First-principles data

According to r2SCAN meta-GGA, an O atom (bonded to 2 Ga and 1 Zn; 2.65 Å from the defect) at interstitial H (charge +1; as a hydroxyl; nearest metals Ga at 2.4 Å, Zn at 2.6 Å, Zn at 2.8 Å, Ga at 2.8 Å and In at 3.0 Å) in amorphous In-Ga-Zn-O (In:Ga:Zn = 1:1:2) (remark: not checked against measurements; a learned potential made the glass; without the cell's charged background, about 0.2 eV higher per unit of positive charge; with the core hole its sign may differ) has an O 1s binding energy shift in the initial-state approximation, relative to the O mean in the pristine film of -0.08 eV and a defect-induced initial-state shift in the O 1s binding energy of the same atom of 0.00 eV.
According to RPBE//r2SCAN+rVV10, a neutral P atom on As's site in GaAs (111)B (clean, 2x2 reconstruction) (1.66 nm² cell) (remark: r2SCAN+rVV10 missed its lab check) has a segregation energy from the fifth atomic layer to an adatom's place (negative if favourable) of 0.35 eV, a segregation energy from the fifth atomic layer to the top atomic layer (a site that bears an adatom) (negative if favourable) of 0.05 eV, a segregation energy from the fifth atomic layer to the top atomic layer (a threefold site) (negative if favourable) of 0.18 eV and a segregation energy from the fifth to the third atomic layer (negative if favorable) of -0.07 eV.
According to RPBE+D4, Sn at the coincidence interface of Cu(111) with two sheets of graphene (one solute atom per 0.66 nm², matched at 12:13 surface cells, rotated by 16.1°, graphene strained by -1.5% and -1.5%) (remark: the same calculation in r2SCAN missed its lab check; an idealized interface, with no sites tried inside the graphene) has a ΔW_sep per solute atom (Rice-Wang), solute on the Cu fracture surface, negative for embrittlement of -0.30 eV.
According to r2SCAN ΔSCF, an In atom (neighbours O at 2.08, 2.09, 2.13, 2.20 and 2.27 Å; nearest metal Zn at 3.11 Å; 2.35 Å from the defect) at an O vacancy (charge +2; the missing O was bonded to 3 In and 1 Zn; nearest metals In at 2.2 Å, In at 2.4 Å, Zn at 2.5 Å, In at 2.5 Å and Zn at 3.1 Å) in amorphous InGaZnO4 (a-InGaZnO4) (remark: not checked against measurements; a learned potential made the glass; without the cell's charged background, about 0.2 eV higher per unit of positive charge) has a core-electron binding energy shift ΔCEBE of In 3d from the In mean in the defect-free film of 0.61 eV.
At the RPBE//rev-vdW-DF2 level, the reaction Mo(CH3C(CH2)(CH3)N)* → Mo* + CH3C(CH2)(CH3)N* on Si-terminated hexagonal MoSi2(10-11) (remark: the saddle has no imaginary mode on a rigid slab; the surface itself rearranges; the barrier may be too low, as DFT didn't follow the whole path; a much lower path may exist) shows an E_a from the adsorbed reactant of 1.76 eV.
According to r2SCAN+rVV10, Hf(NMe2)4 adsorbed on bare CoSi2(111), ending in a Si-Co-Si trilayer (coverage 0.91 per nm², intact) (remark: not checked against measurements) has an adsorption energy E_ads (negative = exothermic) of -3.88 eV.
According to r2SCAN meta-GGA, L12 ScIr3 [Pm-3m] (remark: not checked against measurements) has an area fraction of open FS sheets of 46 %, a closed hole pocket share of the Fermi surface area of 46 % and a relative Fermi surface area of closed electron-like pockets of 8 %.
According to r2SCAN-D4//ωB97X-D3(BJ), the F⁻ + OF⁺ ion-pair channel of gas-phase OF2 under electron impact (remark: not checked against measurements) has an E_th (thermochemical, 0 K) of 10.93 eV.